Simulation summary

When LaY2BiSe4 (P4/mmm) is calculated with LDA (remark: doubtful: the cell and its end members may not have kept one structure), the ΔH_mix relative to LaY3Se4 (Pm-3m) and LaBi3Se4 (Pm-3m) is 53.02 meV atom⁻¹.